First-principles data

* hydrogen-terminated Ge(001)-2×1 surface, reaction SnCl2(g) + H* → SnHCl2* (insertion in a surface bond) at a surface Ge atom, 2.56 nm² supercell: r2SCAN+rVV10 new Sn-Ge bond length in the product 2.60 Å, new Sn-H bond length in the product 1.71 Å